r2SCAN with HSE06 band edges run on double perovskite Sr2YTaO6, antisite strontium on the yttrium sublattice (SrY) finished: (0/-1) defect level above the top of the valence band = 1.06 eV, (0/-1) defect level below the bottom of the conduction band = 4.41 eV
HSE06 run on K-phase YSiO2N (space group C2/c), antisite nitrogen on the oxygen sublattice (NO), at (0.16, 0.48, 0.7), Wyckoff 8f (remark: By its imaginary polar vibration the perfect crystal would distort at 0 K, and these numbers are for the undistorted form) finished: (+1/0) defect level above the top of the valence band = 1.04 eV, (+1/0) defect level below the bottom of the conduction band = 4.73 eV, (0/-1) defect level above the top of the valence band = 1.37 eV, (0/-1) defect level below the bottom of the conduction band = 4.40 eV
HSE06 run on BaW2TeO9 (space group P21), O vacancy, site 2a at 0.21 0.68 0.06 finished: (+2/0) defect level above the top of the valence band = 3.38 eV, (+2/0) defect level below the bottom of the conduction band = 1.23 eV
r2SCAN run on w-AlN, yttrium-yttrium pair (YAl–YAl) finished: (+1/0) defect level above the top of the valence band = -0.17 eV, (0/-1) defect level above the top of the valence band = 4.86 eV
DD-RSH-CAM run on orthorhombic KCuS (space group Pnma), copper-site magnesium (MgCu) finished: (+1/0) defect level above the top of the valence band = 3.05 eV, (+1/0) defect level below the bottom of the conduction band = 1.61 eV, (0/-1) defect level above the top of the valence band = 4.35 eV, (0/-1) defect level below the bottom of the conduction band = 0.31 eV
HSE06 run on triclinic C16H16O5S (space group P-1), vacant hydrogen site (VH), atomic position 2i: 0.14, 0.72, 0.47 (remark: From another starting structure this defect rearranged the whole cell, so a lower form exists, its energies are upper limits, and its levels may be wrong) finished: (+1/0) defect level above the top of the valence band = 1.56 eV, (+1/0) defect level below the bottom of the conduction band = 2.25 eV, (0/-1) defect level above the top of the valence band = 2.71 eV, (0/-1) defect level below the bottom of the conduction band = 1.09 eV
DD-RSH-CAM run on rhombohedral GeSb2Te4 (space group R3m), antimony-site tin (SnSb), Wyckoff position 3a (0, 0, 0.48) finished: (0/-1) defect level above the top of the valence band = 0.00 eV, (0/-1) defect level below the bottom of the conduction band = 0.33 eV
r2SCAN with HSE06 band edges run on tetragonal ordered Ga0.75Al0.25P (space group I-42m), phosphorus self-interstitial (P_i) finished: (+1/0) defect level above the top of the valence band = 1.12 eV, (+1/0) defect level below the bottom of the conduction band = 1.17 eV, (0/-1) defect level above the top of the valence band = 1.30 eV, (0/-1) defect level below the bottom of the conduction band = 0.99 eV
r2SCAN with HSE06 band edges run on beta-GaN, vacant gallium site (VGa) finished: (0/-1) defect level above the top of the valence band = 1.48 eV, (0/-1) defect level below the bottom of the conduction band = 1.53 eV, (-2/-3) defect level above the top of the valence band = 2.77 eV, (-2/-3) defect level below the bottom of the conduction band = 0.23 eV
r2SCAN with HSE06 band edges run on TlTaS3 (space group Pnma), Ti on Ta's site finished: (+1/-1) defect level above the top of the valence band = 0.44 eV, (+1/-1) defect level below the bottom of the conduction band = 0.65 eV
r2SCAN+rVV10 with HSE06 band edges run on K5AuP2 (space group P63/mmc), S on P's site finished: (+1/0) defect level above the top of the valence band = 1.19 eV, (+1/0) defect level below the bottom of the conduction band = 0.04 eV
r2SCAN with HSE06 band edges run on monoclinic Be2Si2As3P (space group C2), vacant arsenic site (VAs), Wyckoff position 4c at (0.25, 0.26, 0.77) finished: (+1/0) defect level above the top of the valence band = 0.78 eV, (+1/0) defect level below the bottom of the conduction band = 0.83 eV, (0/-1) defect level above the top of the valence band = 1.38 eV, (0/-1) defect level below the bottom of the conduction band = 0.22 eV
r2SCAN with HSE06 band edges run on RhSbAs (space group P21/c), interstitial H finished: (+1/0) defect level above the top of the valence band = 0.58 eV, (+1/0) defect level below the bottom of the conduction band = 0.01 eV
HSE06 run on orthorhombic Cd4OS3 (space group Pmn21), antisite sulfur on the cadmium sublattice (SCd), Wyckoff position 2a (0, 0.82, 0.45) finished: (+2/+1) defect level above the top of the valence band = 0.85 eV, (+2/+1) defect level below the bottom of the conduction band = 0.92 eV, (+1/0) defect level above the top of the valence band = 0.89 eV, (+1/0) defect level below the bottom of the conduction band = 0.88 eV
HSE06 run on monoclinic Ca2LaNbO6 (space group Pc), vacant oxygen site (VO), Wyckoff position 2a (0.39, 0.43, 0.19) (remark: further charges may be stable) finished: (+2/+1) defect level above the top of the valence band = 3.63 eV, (+2/+1) defect level below the bottom of the conduction band = 1.47 eV, (+1/0) defect level above the top of the valence band = 4.28 eV, (+1/0) defect level below the bottom of the conduction band = 0.82 eV
r2SCAN with HSE06 band edges run on monoclinic CuNbO3 (space group P21/c), antisite copper on the niobium sublattice (CuNb) (remark: further charges may be stable) finished: (-2/-3) defect level above the top of the valence band = 1.26 eV, (-2/-3) defect level below the bottom of the conduction band = 0.56 eV, (-3/-4) defect level above the top of the valence band = 1.45 eV, (-3/-4) defect level below the bottom of the conduction band = 0.37 eV
r2SCAN with HSE06 band edges run on rhombohedral TlCd(NO2)3 (space group R3), cadmium self-interstitial (Cd_i) (remark: further charges may be stable) finished: (+2/+1) defect level above the top of the valence band = 1.59 eV, (+2/+1) defect level below the bottom of the conduction band = 2.26 eV
r2SCAN with HSE06 band edges run on rhombohedral SrZr4(PO4)6 (space group R-3), hydrogen interstitial (H_i) finished: (+1/-1) defect level above the top of the valence band = 4.63 eV, (+1/-1) defect level below the bottom of the conduction band = 1.78 eV
r2SCAN run on cubic ZnS, sodium-vacancy pair (NaZn–VZn) (remark: Na_Zn–v_Zn can rearrange into a lower defect) finished: (-1/-3) defect level above the top of the valence band = 1.29 eV
r2SCAN run on alpha-quartz SiO2 (space group P3221), C on Si's site next to Mg on Si's site (remark: C_Si–Mg_Si can rearrange into a lower defect) finished: (0/-1) defect level above the top of the valence band = 1.63 eV, (-1/-2) defect level above the top of the valence band = 2.49 eV
r2SCAN with HSE06 band edges run on Ruddlesden–Popper Ba3Sn2O7, vacant tin site (VSn) finished: (+1/0) defect level above the top of the valence band = 1.19 eV, (+1/0) defect level below the bottom of the conduction band = 2.35 eV, (0/-1) defect level above the top of the valence band = 1.53 eV, (0/-1) defect level below the bottom of the conduction band = 2.01 eV, (-1/-3) defect level above the top of the valence band = 1.64 eV, (-1/-3) defect level below the bottom of the conduction band = 1.91 eV
r2SCAN+rVV10 with HSE06 band edges run on monoclinic Ga2Te3 (space group Cc), gallium-site magnesium (MgGa), Wyckoff position 4a (0, 0.09, 0) finished: (0/-1) defect level above the top of the valence band = 0.03 eV, (0/-1) defect level below the bottom of the conduction band = 1.32 eV
HSE06 run on orthorhombic ordered CdTe0.25Se0.75 (space group Pmm2), antisite selenium on the cadmium sublattice (SeCd), Wyckoff position 1a (0, 0, 0) finished: (+2/+1) defect level above the top of the valence band = 0.05 eV, (+2/+1) defect level below the bottom of the conduction band = 1.23 eV, (+1/0) defect level above the top of the valence band = 0.29 eV, (+1/0) defect level below the bottom of the conduction band = 0.99 eV
HSE06 run on tetragonal ordered Hf0.25Zr0.75O2 (space group I-42m), hafnium self-interstitial (Hf_i) (remark: further charges may be stable) finished: (+1/0) defect level above the top of the valence band = 4.53 eV, (+1/0) defect level below the bottom of the conduction band = 1.31 eV
r2SCAN+rVV10 with HSE06 band edges run on tetragonal ordered GaSb0.75As0.25 (space group I-42m), vacant antimony site (VSb), Wyckoff 4d, x = 0, y = 0.5, z = 0.25 finished: (+1/-1) defect level above the top of the valence band = 0.20 eV, (+1/-1) defect level below the bottom of the conduction band = 0.67 eV
r2SCAN with HSE06 band edges run on orthorhombic UO2Cl2 (space group Pnma), uranium-site tantalum (TaU) (remark: further charges may be stable) finished: (+1/-1) defect level above the top of the valence band = 1.78 eV, (+1/-1) defect level below the bottom of the conduction band = 1.65 eV
r2SCAN+rVV10 with HSE06 band edges run on CuAsO4 (space group C2/m), As vacancy (remark: further charges may be stable) finished: (+1/0) defect level above the top of the valence band = 0.90 eV, (+1/0) defect level below the bottom of the conduction band = 1.25 eV, (0/-1) defect level above the top of the valence band = 1.58 eV, (0/-1) defect level below the bottom of the conduction band = 0.57 eV
DD-RSH-CAM run on zinc-blende BeS, sulfur-site fluorine (FS) (remark: further charges may be stable) finished: (+1/0) defect level above the top of the valence band = 3.96 eV, (+1/0) defect level below the bottom of the conduction band = 0.74 eV, (0/-1) defect level above the top of the valence band = 4.29 eV, (0/-1) defect level below the bottom of the conduction band = 0.41 eV
PBE0 run on beta-Ga2O3 (space group C2/m), Be on Ga's site next to interstitial H finished: (+1/0) defect level above the top of the valence band = 0.94 eV
HSE06 run on rhombohedral PbSnTe2 (space group R3m), tellurium-site nitrogen (NTe), Wyckoff position 3a (0, 0, 0.77) finished: (0/-1) defect level above the top of the valence band = 0.00 eV, (0/-1) defect level below the bottom of the conduction band = 0.53 eV
HSE06 run on ZrMo2O8 (space group C2/m), Al on Zr's site finished: (+3/+2) defect level above the top of the valence band = 1.12 eV, (+3/+2) defect level below the bottom of the conduction band = 3.31 eV, (+2/-1) defect level above the top of the valence band = 1.26 eV, (+2/-1) defect level below the bottom of the conduction band = 3.17 eV
r2SCAN with HSE06 band edges run on Sr3W2O9 (space group C2/c), F on O's site, site 8f at 0.12 0.48 0.91 (remark: further charges may be stable) finished: (+1/0) defect level above the top of the valence band = 3.57 eV, (+1/0) defect level below the bottom of the conduction band = 0.73 eV